Calculated properties

| Crystal | Symmetry | Theory | Remark | Highest zone-center phonon [cm-1] |
|---|---|---|---|---|
| Cd2SnZn2Te5 | #44 | MACE-MPA-0 (machine-learned potential) | without LO-TO splitting | 157 |